{"compound": "bare (111)-oriented gold surface", "system": "ordered monolayer of the carboxylic acid C13H10O2 (R-COOH → RCOO* + ½ H2, R = biphenyl-4-yl), coverage 3.92 molecules nm⁻², 2 per surface cell", "method": "r²SCAN+rVV10 on rev-vdW-DF2 geometries", "remark": "this kind of calculation missed its lab check; such changes were mostly too negative; without the herringbone reconstruction", "change in work function on coating [eV]": -1.01}
{"compound": "bare NiAl(110)", "system": "ordered monolayer of the thiol C11H25NS (R-SH → RS* + ½ H2, R = 11-aminoundecyl), 3.46 molecules per nm², 2 per cell", "method": "rev-vdW-DF2", "remark": "this kind of calculation missed its lab check; such changes were mostly too negative", "change in work function on coating [eV]": -1.81}
{"compound": "bare (110)-oriented tantalum surface", "system": "ordered monolayer of the phosphonic acid C6H2F5O3P (R-PO(OH)2 → RPO3H* + ½ H2, R = pentafluorophenyl), coverage 3.26 molecules nm⁻², 2 per surface cell", "method": "optB88-vdW on rev-vdW-DF2 geometries", "remark": "this kind of calculation missed its lab check; such changes were mostly too negative; noisy by about 0.05 eV", "change in work function on coating [eV]": -1.11}
{"compound": "bare Cu(100)", "system": "ordered monolayer of C6H6O (R-OH → RO* + ½ H2, R = phenyl), 4.51 molecules per nm², 2 per cell", "method": "r²SCAN+rVV10 on rev-vdW-DF2 geometries", "remark": "this kind of calculation missed its lab check; such changes were mostly too negative", "change in work function on coating [eV]": -0.30}